Crystal & Case & Theory & Remark & Spin moment change Δms of the FM slab on coating [μB per molecule] \\
\hline
bare Co(0001) substrate & ordered monolayer of the carboxylic acid C7H6O2 (R-COOH → RCOO* + ½ H2, R = phenyl), 4.76 molecules per square nanometre, with 2 in the computational cell & rev-vdW-DF2 & not checked against measurements; uncertain by about 0.2 μB & 0.0 \\